Simulation summary

Formula, Symmetry, Case, Theory, Result, experiment
GeSi₂O₆, "C2/c, No. 15", -, HSE06, formation energy -2.5 eV per atom, -
AcPt₂In₄, "Pnma, No. 62", -, r²SCAN, bulk modulus 92 GPa, -
Tc₂N, "P6₃/mmc, No. 194", -, r²SCAN+rVV10, magnetic moment 0.0 μB per atom, -
InSbS₄, "P2/m, No. 10", -, HSE06, calculated band gap 1.0 eV, -
Ga₂SiS, "P4̄m2, No. 115", -, r²SCAN+rVV10, shear modulus 42 GPa; Young's modulus 106 GPa, -
rhombohedral praseodymium aluminate, -, -, r²SCAN, lattice thermal conductivity in its best direction at 300 K by the Boltzmann equation in r2SCAN 10.44 W/(m K), -
L12 TiAl3, Pm-3m, -, r²SCAN, density 3.45 g/cm³; energy above competing phases 33 meV/atom; cohesive energy 4.27 eV/atom; states at Fermi level 0.55 per eV per atom, "TiAl3 (tetragonal, I4/mmm): density 3.37 g/cm³"
In₂Ta₃Cl₉, "C2/m, No. 12", (110)-oriented surface, r²SCAN, surface energy 0.1 J/m², -
Al2CO, Pna21, -, r²SCAN+rVV10, bulk modulus 167 GPa, -
Cu₂SiTe₂Se, "Cmc2₁, No. 36", (110)-oriented surface, r²SCAN+rVV10, surface energy 0.4 J/m², -
thallium(I) borohydride (TlBH₄), "P4₂/nmc, No. 137", (210)-oriented surface, r²SCAN, surface energy 0.1 J/m², -
Sr₃(BO₃)P, "P6₃/mmc, No. 194", "temperature: 300, mass of: P, mass: 74.9", "Boltzmann equation in r²SCAN, with P's mass set to 74.9", "share of the lattice thermal conductivity that is tunnelling between modes at 300 K by the Boltzmann equation in r2SCAN, with one element's mass changed 5.90 %; share of the heat-carrying phonons' scattering that is by four-phonon collisions at 300 K by the Boltzmann equation in r2SCAN, with one element's mass changed 8.5 %; free path beyond which half of the heat is carried at 300 K by the Boltzmann equation in r2SCAN, with one element's mass changed 20.3 nm; lattice thermal conductivity along a at 300 K by the Boltzmann equation in r2SCAN, with one element's mass changed 2.79 W/(m K); lattice thermal conductivity along b at 300 K by the Boltzmann equation in r2SCAN, with one element's mass changed 2.79 W/(m K); lattice thermal conductivity along c at 300 K by the Boltzmann equation in r2SCAN, with one element's mass changed 2.56 W/(m K)", -